First-principles data

MgAl2O4 in R3m, -3.6% uniaxial strain along [11-20], other dimensions held
functional: hybrid DFT (HSE06)
electron band mass: 0.44 m_0

Ru$_5$CoNi$_2$ in I4/mmm, #139, at 4 GPa
functional: DFT (r2SCAN)
density of states within about 0.2 eV of the Fermi energy: 1.042 states/eV per atom
spin polarization near E$_F$: 4.53 %
max. atomic spin moment m$_s$: 1.687 μ_B

CsKUBr$_6$ in F$\bar{4}$3m, #216
functional: DFT (PBEsol)
volume per atom: 35.8 Å3/atom

Pb2ZnS2Se in Cmc21, -1.5% biaxial strain in the (001) plane, other dimensions held
functional: DFT (PBEsol)
hole effective mass m$_h$* harmonically averaged over directions: 0.885 m_0
E$_{strained}$ − E$_{unstrained}$: 4.190 meV atom⁻¹
average of the two in-plane principal stresses (tension taken as positive): -1.576 GPa

Fe$_2$PtAl$_3$ in P4/mmm, #123, -2% uniaxial strain along [100]
functional: SOGGA
magnetization M: 0.09 μB per atom

HfTi$_2$S$_2$Se$_4$ in P3m1, #156
functional: DFT (LDA)
theoretical energy gap: 0.00 eV

Bi$_2$S$_3$O$_{10}$ in C2/c, #15
functional: DFT (PBEsol)
formation energy from the elements: -1.39 eV per atom

Ge2N2O in Cmc21, -1% uniaxial strain along [010]
functional: DFT (PBEsol)
theoretical energy gap: 2.79 eV

Ge2SeS3 in Pmc21
functional: LAK
remark: doubtful: it includes the strain energy of another functional's geometry
formation energy from the elements: 0.05 eV per atom

InAlCl$_6$ in C2, #5, +1% uniaxial strain along [100]
functional: HSE06+D3
theoretical energy gap: 5.27 eV

Sr2InAg4Ga3 in P-4m2
functional: PET-OMAD-S (machine-learned potential)
volume per atom: 22.0 Å3/atom

Co$_8$P$_8$Te$_5$Se$_3$ in P1, #1, -2% biaxial strain in the (001) plane
functional: hybrid DFT (HSE06)
cell parameter a: 5.603 Å
lattice parameter b: 5.706 Å
c-axis lattice parameter: 11.54 Å
ρ$_{calc}$: 7.176 g/cm³
⟨d$_{NN}$⟩: 2.269 Å
shortest Se–X distance (X in the first shell): 2.328 Å

BaTiSe$_3$ in P3m1, #156, +1.5% shear strain between [0001] and [11-20]
functional: DFT (PBEsol)
remark: doubtful
static relative permittivity: 25.1

SrGeBr6 in Fm-3m
functional: r2SCAN-L
remark: doubtful
hole effective mass m$_h$* harmonically averaged over directions: 1.746 m_0

Sb$_2$O$_3$ in P6$_3$mc, #186
functional: TM
theoretical energy gap: 0.88 eV
measured: Sb2O3 (senarmontite, Fd-3m): band gap 4.2 eV

SeOF$_2$ in Pca2$_1$, #29
functional: revTPSS
remark: doubtful
hole effective mass m$_h$* harmonically averaged over directions: 1.812 m_0